Calculated properties

crystal; symmetry; functional; result
hexagonal epsilon-NbN; -; DFT (r2SCAN); "⟨q_Bader⟩(Nb) 1.77 e; ⟨q_Bader⟩(N) -1.77 e"
P2 Rh8 Y1; #12; DFT (r2SCAN); "⟨q_Bader⟩(Y) 1.85 e; ⟨q_Bader⟩(Rh) -0.22 e; ⟨q_Bader⟩(P) -0.04 e"
Mn1 S6 Sb2 Tl2; #12; r2SCAN+rVV10; "⟨q_Bader⟩(Tl) 0.62 e; ⟨q_Bader⟩(Mn) 1.31 e; ⟨q_Bader⟩(Sb) 1.38 e; ⟨q_Bader⟩(S) -0.89 e"
Mn8 Mo3 Nb1; #156; DFT (r2SCAN); "⟨q_Bader⟩(Nb) 0.82 e; ⟨q_Bader⟩(Mo) 0.04 e; ⟨q_Bader⟩(Mn) -0.12 e"
Ag1 Ba1 P1; #187; r2SCAN+rVV10; "⟨q_Bader⟩(Ba) 1.33 e; ⟨q_Bader⟩(Ag) -0.17 e; ⟨q_Bader⟩(P) -1.16 e"
Cr1 Se2 Sn1; #1; DFT (r2SCAN); "⟨q_Bader⟩(Cr) 1.04 e; ⟨q_Bader⟩(Sn) 0.76 e; ⟨q_Bader⟩(Se) -0.90 e"
CeCoPH; P4/nmm; DFT (r2SCAN); "⟨q_Bader⟩(Ce) 1.63 e; ⟨q_Bader⟩(Co) 0.04 e; ⟨q_Bader⟩(P) -1.00 e; ⟨q_Bader⟩(H) -0.66 e"
ErMn2; Cmcm; DFT (r2SCAN); "⟨q_Bader⟩(Er) 1.29 e; ⟨q_Bader⟩(Mn) -0.64 e"